Calculated properties

r²SCAN with HSE06 band edges gives a V_H center in KGaH4 [Pnma] (on the 8d position, fractional coordinates 0.08, 0.02, 0.82) (remark: further charges may be stable) a ZPL energy for hole capture by the 0 charge state of 3.87 eV, a d_FC (hole capture, initial charge state 0) of 2.32 eV, an average phonon energy for hole capture in charge state 0 of 58 meV, a classical NMP hole-capture barrier (initial charge state 0) of 0.26 eV, a luminescence band maximum for radiative capture of a hole by the defect with charge 0 of 1.56 eV and a spectral width of the emission at T = 300 K (h⁺ capture, initial q = 0) of 0.96 eV. DD-RSH-CAM predicts that a Cu_i center in CuSCN [P6_3mc] has a trap level E_t − E_v (1-/1+) of 2.38 eV, a trap depth E_c − E_t (1-/1+) of 2.12 eV, a trap level E_t − E_v (2-/1-) of 2.98 eV, a trap depth E_c − E_t (2-/1-) of 1.52 eV, a trap level E_t − E_v (3-/2-) of 4.38 eV and a trap depth E_c − E_t (3-/2-) of 0.12 eV. HSE06 hybrid DFT predicts that a (1 0 0)-oriented surface of BiSbTe3 [P2_1/m] (Te-terminated, with SbTe beneath, from the bulk band edges) has an E_vac − E_VBM of 5.22 eV. r2SCAN meta-GGA predicts that a (1 1 0)-oriented surface of Co21Ga2B6 [Fm-3m] (terminated by 5 Co, with 2 B beneath) has a vacuum work function of 4.83 eV. HSE06 hybrid DFT predicts that a (11-24)-oriented surface of Sr3(BO3)P [P6_3/mmc] (O-terminated, with Sr beneath, from the bulk band edges) has an electron affinity χ of -0.36 eV. r2SCAN meta-GGA predicts that the (001) surface of AuGeP [C2] (ending in Ge over Au, from the bulk band edges) has an electron affinity χ of 4.24 eV. HSE06 hybrid DFT predicts that a F_O center in Föppl-structure Li2O2 (remark: further charges may be stable) has a trap level E_t − E_v (1-/0) of 1.50 eV and a trap depth E_c − E_t (1-/0) of 2.94 eV. r²SCAN with HSE06 band edges predicts that a Ta_Al center in YAG (Y3Al5O12) [Ia-3d] (site at 0 0 0, multiplicity 16, Wyckoff letter a) has an unpaired electron count at charge +2 of 0.00, an unpaired electron count at charge +1 of 1 and an unpaired electron count at charge -1 of 1.